First-principles data

With HSE06 on r2SCAN geometries, we obtain for an O atom (bonded to 2 In and 1 Ga at 1.91 to 2.11 Å) in low-density amorphous InGaZnO4 (5.24 g/cm³) (defect-free, quenched sample 7) (remark: such values missed their lab check; a learned potential made the glass) an oxygen-17 quadrupolar coupling C_Q of 6.01 MHz.